| crystal | method | zero-point energy change on adsorption [eV] | net Bader charge on the adsorbate [e] | work function change on adsorption (one adsorbate per 1.29 nm²) [eV] | highest harmonic wavenumber of the adsorbate [cm-1] |
|---|---|---|---|---|---|
| POF3_ads on platinum (111) | rev-vdW-DF2 | 0.02 | -0.01 | -0.50 | 1313 |